crystal & space group & case & method & VBM depth below vacuum [eV] \\
\hline
AlGePo & R-3m & (0001) surface & r²SCAN+D4 & 4.67 \\
chalcopyrite BCuSe₂(110) slab & - & - & GGA-PBEsol & 5.14 \\
B₂La₃N₅(010) slab & #14 & - & r²SCAN & 3.31 \\
Zn2SiO4 & Pbca & (001) surface & r²SCAN & 7.50 \\
Mg₂N₈Si₅(10-1) slab & #4 & - & r²SCAN & 5.13 \\
CrO₄V-III(112) slab & - & - & r²SCAN+U+rVV10 & 6.90 \\
Sr2La2O5 & Cmce & (110) surface & r²SCAN+rVV10 & 4.44 \\
half-Heusler CoSbZr(110) slab & - & NM calculation & r²SCAN & 4.03 \\
SrV₄O₉ (strontium vanadium oxide) & #85 & (001) face & r²SCAN+U & 3.60 \\
H₃ISr₂(10-11) slab & #164 & - & r²SCAN+rVV10 & 4.37 \\
Sr₂PtN₂ (strontium platinum nitride) & #139 & (110) face & r²SCAN & 2.81 \\
Fe₂O₁₄P₄Sr(112) slab & #2 & - & r²SCAN & 7.86 \\
FeB2O4 & Pbcn & (101) surface & r²SCAN & 4.21 \\
MgCrO₄ (magnesium chromium oxide) & #88 & (001) face, NM calculation & r²SCAN & 8.32 \\
KTl3Se2 & C2/m & (201) surface & r²SCAN & 3.53 \\
CuIn₂PSe₂(001) slab & #119 & - & r²SCAN+rVV10 & 5.06 \\